Computed values

LaIr4B4 [P42/n] / r2SCAN meta-GGA / nearest neighbours (B–B): 1.88 Å / nearest neighbours (Ir–B): 2.10 Å / nearest neighbours (La–B): 2.93 Å
K3NiNp2O9 [P-3m1] / r2SCAN+U / nearest neighbours (Np–O): 1.97 Å / nearest neighbours (Ni–O): 2.10 Å / nearest neighbours (K–O): 2.86 Å
CsH2PO3Se [Cm] / r2SCAN meta-GGA / nearest neighbours (H–O): 1.00 Å / nearest neighbours (P–O): 1.52 Å / nearest neighbours (P–Se): 2.13 Å / nearest neighbours (Cs–O): 3.23 Å
Y3Pd12Bi [P4/mmm] / r2SCAN meta-GGA / nearest neighbours (Pd–Pd): 2.87 Å / nearest neighbours (Y–Pd): 2.87 Å / nearest neighbours (Pd–Bi): 2.88 Å
K5NaF6 [C2/m] / r2SCAN meta-GGA / nearest neighbours (Na–F): 2.44 Å / nearest neighbours (K–F): 2.59 Å
LaIrSb [P-62m] / r2SCAN meta-GGA / nearest neighbours (Ir–Sb): 2.83 Å / nearest neighbours (La–Ir): 3.07 Å
NaSeH [R3m] / r2SCAN meta-GGA / nearest neighbours (H–Se): 1.47 Å / nearest neighbours (Na–Se): 3.06 Å
NaCuH3 [P-1] / r2SCAN meta-GGA / nearest neighbours (H–H): 0.75 Å / nearest neighbours (Cu–H): 1.64 Å / nearest neighbours (Na–H): 2.34 Å
ReH6Cl12 [P-1] / r2SCAN+rVV10 / nearest neighbours (H–Cl): 1.30 Å / nearest neighbours (Re–Cl): 2.28 Å
filled skutterudite EuOs4Sb12 / r2SCAN+rVV10 / nearest neighbours (Os–Sb): 2.63 Å / nearest neighbours (Eu–Sb): 3.50 Å
Zr4FeRu3 [P4/mmm] / r2SCAN meta-GGA / nearest neighbours (Zr–Fe): 2.78 Å / nearest neighbours (Zr–Ru): 2.81 Å
Rb2CmO3 [C2/m] / r2SCAN meta-GGA / nearest neighbours (Cm–O): 2.29 Å / nearest neighbours (Rb–O): 2.70 Å
Y2MgRh2 [Immm] / r2SCAN meta-GGA / nearest neighbours (Mg–Rh): 2.65 Å / nearest neighbours (Y–Rh): 2.95 Å
PdAuAl [P-1] / r2SCAN meta-GGA / nearest neighbours (Au–Al): 2.57 Å / nearest neighbours (Pd–Al): 2.58 Å
Mg3Mo2O8(SeO3) [P-1] / r2SCAN meta-GGA / nearest neighbours (Se–O): 1.65 Å / nearest neighbours (Mo–O): 1.72 Å / nearest neighbours (Mg–O): 2.01 Å
PbZr2O2 [I4/mmm] / r2SCAN meta-GGA / nearest neighbours (Zr–O): 2.17 Å / nearest neighbours (Pb–Zr): 3.20 Å
Mg2AuInSe4 [I-42m] / r2SCAN+rVV10 / nearest neighbours (Mg–Se): 2.56 Å / nearest neighbours (In–Se): 2.59 Å / nearest neighbours (Au–Se): 2.62 Å
Sc4Ni2CuZn [R-3m] / r2SCAN meta-GGA / nearest neighbours (Sc–Cu): 2.74 Å / nearest neighbours (Sc–Ni): 2.75 Å / nearest neighbours (Sc–Zn): 2.80 Å
Sr2OTe [Cmcm] / r2SCAN+rVV10 / nearest neighbours (Sr–O): 2.39 Å / nearest neighbours (Sr–Te): 3.38 Å
CsK2HgCl5 [Immm] / r2SCAN+rVV10 / nearest neighbours (Hg–Cl): 2.56 Å / nearest neighbours (K–Cl): 3.04 Å / nearest neighbours (Cs–Cl): 3.72 Å
LiPb2PdO6 [P21/c] / r2SCAN meta-GGA / nearest neighbours (Pd–O): 1.98 Å / nearest neighbours (Li–O): 2.06 Å / nearest neighbours (Pb–O): 2.23 Å
η2-CuAl [C2/m] / r2SCAN meta-GGA / nearest neighbours (Cu–Al): 2.38 Å
NaYbFeO3 [C2/m] / r2SCAN+U / nearest neighbours (Fe–O): 2.02 Å / nearest neighbours (Yb–O): 2.22 Å / nearest neighbours (Na–O): 2.37 Å
C8H9F2N3O4 [P21] / r2SCAN+rVV10 / nearest neighbours (C–F): 1.39 Å